DFT results

PBEsol+DMFT gives Ga₃CoZr₄ (Pmm2, no. 25) a largest lasting moment of a d shell in the paramagnet of 0.168 μB, a largest instantaneous moment of a d shell of 1.483 μB and a mass enhancement of the quasiparticles of 1.074.
PBEsol+DMFT predicts that Ti₃SiC (Pm-3m, no. 221) has a largest lasting moment of a d shell in the paramagnet of 0.186 μB, a largest instantaneous moment of a d shell of 1.610 μB and a mass enhancement of the quasiparticles of 1.200.
PBEsol+DMFT gives WMnPbO₆ (P312, no. 149) (at the lattice parameters of BaMnWO₆) a largest lasting moment of a d shell in the paramagnet of 2.972 μB and a largest instantaneous moment of a d shell of 3.172 μB.
PBEsol+DMFT predicts that Fe4SiGe3 (Im-3m) has a largest lasting moment of a d shell in the paramagnet of 0.150 μB, a largest instantaneous moment of a d shell of 1.642 μB and a mass enhancement of the quasiparticles of 1.344.
PBEsol+DMFT gives CoPtFeMn (Imm2, no. 44) (uniaxially strained by -1.2% along [100]) a largest lasting moment of a d shell in the paramagnet of 2.646 μB and a largest instantaneous moment of a d shell of 3.108 μB.
PBEsol+DMFT gives Co₄VHf₃ (P4/mmm, no. 123) a largest lasting moment of a d shell in the paramagnet of 0.660 μB, a largest instantaneous moment of a d shell of 2.016 μB and a mass enhancement of the quasiparticles of 1.798.
PBEsol+DMFT predicts that Al₃Cu₈CoTi₄ (P4/mmm, no. 123) (biaxially strained by -1.6% in the (001) plane) has a largest lasting moment of a d shell in the paramagnet of 0.956 μB, a largest instantaneous moment of a d shell of 1.695 μB and a mass enhancement of the quasiparticles of 1.638.
PBEsol+DMFT predicts that Nb₃Al (triniobium aluminide) (P4/mmm, no. 123) has a largest lasting moment of a d shell in the paramagnet of 0.090 μB, a largest instantaneous moment of a d shell of 1.754 μB and a mass enhancement of the quasiparticles of 1.103.
PBEsol+DMFT gives Zr3Ni3Al2Ga (Amm2) (on the lattice of Zr3Pt3Al2Ga) a largest lasting moment of a d shell in the paramagnet of 0.073 μB, a largest instantaneous moment of a d shell of 1.057 μB and a mass enhancement of the quasiparticles of 1.113.
PBEsol+DMFT gives PdPt₅Ta₄ (P4/mmm, no. 123) a largest lasting moment of a d shell in the paramagnet of 0.051 μB, a largest instantaneous moment of a d shell of 0.743 μB and a mass enhancement of the quasiparticles of 1.015.
PBEsol+DMFT gives VNiO₄ (P2/c, no. 13) (at p = 1.5 GPa) a largest lasting moment of a d shell in the paramagnet of 0.814 μB, a largest instantaneous moment of a d shell of 1.400 μB and a mass enhancement of the quasiparticles of 2.733.
PBEsol+DMFT gives VCuGa2 (P4/mmm) a largest lasting moment of a d shell in the paramagnet of 0.279 μB, a largest instantaneous moment of a d shell of 1.905 μB and a mass enhancement of the quasiparticles of 1.295.
PBEsol+DMFT gives GaFe₂ (P-3m1, no. 164) a largest lasting moment of a d shell in the paramagnet of 1.883 μB and a largest instantaneous moment of a d shell of 2.363 μB.
PBEsol+DMFT predicts that Mn₃MoTe₄ (P-43m, no. 215) has a largest lasting moment of a d shell in the paramagnet of 3.798 μB and a largest instantaneous moment of a d shell of 3.900 μB.
PBEsol+DMFT predicts that Al₆Co₅Pt (Cmmm, no. 65) (at p = 2 GPa) has a largest lasting moment of a d shell in the paramagnet of 0.307 μB, a largest instantaneous moment of a d shell of 1.347 μB and a mass enhancement of the quasiparticles of 1.582.
PBEsol+DMFT predicts that SnCo₂Pt₅ (I4/mmm, no. 139) (at the lattice parameters of Ni₅Co₂Sn) has a largest lasting moment of a d shell in the paramagnet of 0.686 μB, a largest instantaneous moment of a d shell of 1.532 μB and a mass enhancement of the quasiparticles of 1.652.